| Crystal | Space group | Case | Functional | Work function [eV] |
|---|---|---|---|---|
| Ta4PtNi | - | (101)-oriented slab, about 8 Å thick, with Pd for the outermost Ni | BEEF-vdW | 4.68 |
| MoCo3Al2 | P4/mmm | (101)-oriented surface, 10.5 Å film | DFT (PBEsol) | 4.24 |
| Ni6Zn8Ga | R-3 | (0001)-oriented surface, 9.7 Å film | r²SCAN+rVV10 | 4.28 |
| Y4PdCu2Zn | - | (11-20)-oriented slab, about 7 Å thick ({110} on the underlying cubic axes), with Ag for the outermost Cu | DFT (LDA) | 3.04 |